DFT results

When CaCu6Ga2 (P4/mmm) (on the lattice of CaCu6Si2) is calculated with r2SCAN meta-GGA, the bulk modulus B is 128 GPa.
When Nb2ZrTaW4Si4 (Amm2) is calculated with r²SCAN+SOC, the DOS within ~0.4 eV of E_F is 0.643 states/eV per atom.
We ran MACE-MPA-0+D3(BJ) (machine-learned potential) on TlGaSeTe (P-6m2) and found that its formation enthalpy is -0.25 eV/atom.
When GaAl3P3Sb (R3m) is calculated with r2SCAN meta-GGA, the formation enthalpy is -0.52 eV/atom.